LaGaOSe2 (Pca21); HSE; computed band gap Eg 2.61 eV
Fe3Co4Ge (Im-3m), (110) slab; RPBE (remark: on the FeCo side of (110), next to Co and Fe); dissociative adsorption barrier of gas-phase N2 (RPBE) 1.37 eV; dissociation barrier of adsorbed N2 (RPBE) 1.52 eV; RPBE energy of the N2 dissociation transition state relative to the gas-phase molecule and clean surface 1.373 eV; dissociative chemisorption energy of N2 with fragments on neighbouring sites at the RPBE level -0.79 eV
LaNb7O12 (P21/c); HSE; computed band gap Eg 1.21 eV
Hf6N (P-31m), (2-1-11) slab; r²SCAN; hydrogen adsorption energy calculated with the r²SCAN functional -1.33 eV; chlorine adsorption energy calculated with the r²SCAN functional -3.03 eV; difference in adsorption energies (H minus Cl) at the r²SCAN level 1.70 eV
Y2CSe (R-3m), (10-14) slab; the study of adsorption in HSE06+D4 (starting from r2SCAN's structures); E_ads of CO (HSE06+D4) -2.41 eV
CoSi4 (I4/mmm); r²SCAN; mean atomic volume 13.9 A^3/atom
Hf2Cr2C3 (C2/m); r²SCAN; shear modulus of elasticity 146 GPa; elastic modulus (E) 349 GPa
Sc2GaAl (Fm-3m), (211) slab; GGA-PBEsol; E_surf 1.45 J m-2
BiAuO2 (C2/c); r²SCAN; shear modulus of elasticity 17 GPa; elastic modulus (E) 45 GPa
phosphorus(III) oxide (P4O6) (P21/m); r2SCAN+rVV10; self-trapped hole level depth 2.31 eV; self-trapping energy EST of a hole 0.964 eV
LiCu7In8Te16 (I-4); HSEsol; mean atomic volume 29.7 A^3/atom
CaYMg6 (Amm2), (011) slab; r²SCAN; E_surf 0.79 J m-2
HgTi8Sn15O32 (Cm); r2SCANh; formation enthalpy -2.17 eV atom⁻¹
Mg2Al2Ti5O15 (C2/m); r²SCAN; net magnetic moment μ 0.00 μB/atom
Mg2CdZn2S5 (I-4m2), (001) slab; r²SCAN; E_surf 0.71 J m-2
A15 Nb3Pb; r²SCAN; volumetric mass density 10.53 g/cm^3; energy relative to competing phases 34 meV/atom; cohesion energy 5.50 eV atom⁻¹; density of states at the Fermi energy 1.49 per eV per atom
CuNiMnO4 (Imma); r2SCAN+U; mean atomic volume 10.2 A^3/atom
SrZn2As2 (P-3m1), (10-11) slab; r²SCAN; E_surf 0.43 J m-2
WMn2B4 (Immm); r²SCAN; maximum on-site magnetic moment 2.16 μB; magnetic polarization J 0.82 T; magnitude of the spin polarisation of the Fermi-level density of states 29 %; E(lowest non-FM order) − E(FM) 19 meV per magnetic atom
Fe2GeO4 (Pnma); r2SCAN+U; volumetric mass density 5.06 g/cm^3; energy relative to competing phases 34 meV/atom; vs experiment: Fe2GeO4 (spinel, Fd-3m): density 5.51 g/cm³ (X-ray density, natural brunogeierite)
BaPbSi2O6 (P21); r2SCAN+rVV10; net magnetic moment μ 0.00 μB/atom
Cd3ZnTe4 (I-42m), As substitutional on Te (AsTe); r2SCAN+rVV10, against HSE06's band edges; EA − EV 0.13 eV; energy separation between the deepest defect level and the nearest band edge 0.13 eV
orthorhombic BiSbSe3 (Pnma); HSE; computed band gap Eg 1.32 eV
CdIn2GeAs4 (I-42m), (102) slab; r2SCAN+rVV10; E_surf 0.70 J m-2